(110) AuPtTi surface [I4mm, no. 107], 4.7 Å thin film by TASK → work function 4.16 eV
AuIrSn4, (101) thin film, approximately 11 Å thick, {111} in cubic notation, with indium replacing the outermost tin by LDA → work function 4.29 eV
Se2Te, Cl replacing Se in a sheet, on 1 of 24 sublattice sites by SCAN+rVV10 (remark: doubtful) → work function 4.78 eV
RhAl3 [P63/mmc], (11-20) surface, 4.3 Å film by HISS (remark: doubtful) → work function 4.75 eV
(10-11) hexagonal B2Ta surface, 4.1 Å thin film by r2SCAN+SOC → work function 4.69 eV [experimental value: B2Ta (P6/mmm): work function 4.06 eV (extrapolated to 0 K from linear high-temperature dependence)]
(010) C4FeSc3 surface [Immm, no. 71], 4.3 Å thin film by r2SCAN → work function 3.47 eV
(100) PtSr2Zn surface [P21/m, no. 11], 17.3 Å thin film by PBEsol → work function 3.01 eV
(010) Ir3MgY3Zn2 surface [Amm2, no. 38], 6.1 Å thin film by r2SCAN+SOC → work function 3.08 eV
AgAlSe2 [R-3m], (10-10) surface, 4.3 Å film by TASK (remark: doubtful) → work function 5.32 eV
GaB2P2Sb [P3m1], (11-20) surface, 5.4 Å film by r2SCAN+D4 → work function 5.16 eV
Rh5CoAl4 [P4/mmm], (110) surface, 4.2 Å film by PBEsol → work function 4.87 eV
(110) Pt5Rh4Zn surface [P4/mmm, no. 123], 3.9 Å thin film by TM → work function 5.45 eV
(010) HfN4TiZr2 surface [C2/m, no. 12], 6.3 Å thin film by AM05 → work function 2.60 eV
(100) AlPt8 surface [I4/mmm, no. 139], 12.4 Å thin film by HSE06 → work function 5.14 eV
(110) NbZn5Zr4 surface [P4/mmm, no. 123], 9.5 Å thin film by optB88-vdW → work function 4.29 eV
Ir2PtNiAl4 [P4mm], (110) surface, 8.3 Å film by r2SCAN+rVV10 → work function 5.05 eV